First-principles data

Within LDA on r2SCAN+rVV10 geometries, a Pbcn Hf0.5Zr0.5O2 (111) slab in vacuum (5 cation layers) (indexed on a 4.9 × 5.7 × 5.2 Å cell, Hf and Zr in alternate planes, with 2 H2O taken up on each face per 48 Å² cell) (remark: the same calculation in r2SCAN+rVV10 missed its lab check; it may have no barrier to the lower form; only metastable) is found to have a specific surface energy (mean of both faces, relative to the crystal and free H2O at 0 K) of 0.08 J/m^2.

Within r2SCAN on r2SCAN+rVV10 geometries, a slab model of the antipolar orthorhombic Pbca HfO2 (100) surface (free-standing, 6 cation layers) (indexed on a 10.0 × 5.2 × 5.0 Å cell, with 2 NH3 taken up on each face per 26 Å² cell) (remark: not checked against measurements) is found to have a specific surface energy (mean of both faces, relative to the crystal and free NH3 at 0 K) of 0.55 J/m^2 and a formation energy relative to monoclinic P21/c bulk and gas-phase NH3 at 0 K of 193.4 meV per cation.

a free-standing (10-10) film of 8 cation layers cut from hexagonal (P-3m1) La2O3 (indexed on a 3.9 × 3.9 × 6.1 Å cell, bare) was studied in PBEsol on r2SCAN+rVV10 geometries (remark: not checked against measurements), where its specific surface energy (mean of both faces) equals 1.39 J/m^2, its ΔE vs. bulk hexagonal (P-3m1) equals 258.9 meV per cation and its magnitude of the vacuum potential step across the slab equals 0.04 eV.

a free-standing (100) film of 6 cation layers cut from cubic (fluorite, Fm-3m) CeO2 (at +2% biaxial strain, bare) was studied in r2SCAN on r2SCAN+rVV10 geometries (remark: not checked against measurements), where its specific surface energy (mean of both faces, relative to the equally strained crystal) equals 1.65 J/m^2, its energy relative to the bulk cubic (fluorite, Fm-3m) phase without strain equals 554.5 meV per cation, its energy of the equally strained crystal that it was cut from relative to the bulk cubic (fluorite, Fm-3m) phase without strain equals 29.8 meV per cation and its magnitude of the vacuum potential step across the slab equals 0.00 eV.

Within r2SCAN on r2SCAN+rVV10 geometries, a free-standing (010) film of 8 cation layers cut from non-polar orthorhombic (Pbcn) ZrO2 (indexed on a 5.0 × 5.6 × 5.2 Å cell, bare) (remark: not checked against measurements; the Pbcn crystal isn't quite a minimum; it may have no barrier to the lower form; only metastable) is found to have a specific surface energy (mean of both faces) of 2.59 J/m^2 and an excess energy over the monoclinic bulk crystal (space group P21/c) of 652.9 meV per cation.

a free-standing (110) film of 4 cation layers cut from rutile (P42/mnm) SnO2 (2×1 cell, with 4 HF taken up on each face per 43 Å² cell) was studied in LDA on r2SCAN+rVV10 geometries (remark: not checked against measurements), where its specific surface energy (mean of both faces, relative to the crystal and free HF at 0 K) equals -1.01 J/m^2, its total energy referenced to the bulk P42/mnm rutile phase and isolated HF molecules (T = 0 K) equals -339.3 meV per cation and its reaction energy per HF taken up by the bare film (negative if exothermic) equals -1.581 eV.

Within LDA on r2SCAN+rVV10 geometries, the 4-cation-layer rutile (P42/mnm) TiO2(110) slab in vacuum (2×1 cell, with 1 × (3 O replaced by 2 N) on each face per 38 Å² cell) (remark: not checked against measurements) is found to have a specific surface energy (mean of both faces, relative to the crystal and free NH3 and H2O at 0 K) of 2.75 J/m^2, an energy to replace 3 O of the bare film with 2 N, using NH3 and producing H2O (negative if favored) of 4.718 eV and a magnitude of the vacuum potential step across the slab of 0.00 eV.

a free-standing (110) film of 4 cation layers cut from α-PbO2-type (Pbcn) GeO2 (indexed on a 4.3 × 5.3 × 4.8 Å cell, with 3 H2O taken up on each face per 33 Å² cell) was studied in r2SCAN+rVV10 (remark: this method missed its lab check), where its specific surface energy (mean of both faces, relative to the crystal and free H2O at 0 K) equals -0.62 J/m^2 and its reaction energy per H2O taken up by the bare film (negative if exothermic) equals -1.582 eV.

Within r2SCAN+rVV10, a free-standing (100) film of 6 cation layers cut from body-centred tetragonal (P42/mnm) ZnO (indexed on a 5.5 × 5.5 × 3.3 Å cell, 2×1 cell, with 4 H2O taken up on each face per 36 Å² cell) (remark: this method missed its lab check) is found to have a specific surface energy (mean of both faces, relative to the crystal and free H2O at 0 K) of -0.93 J/m^2 and a reaction energy per H2O taken up by the bare film (negative if exothermic) of -1.033 eV.

The (5 -1 1) surface of Co (Fm-3m) (unreconstructed, vicinal to (100)) was studied in LDA on rescaled PBEsol geometries (remark: not checked against measurements), where its specific surface energy equals 3.34 J/m^2.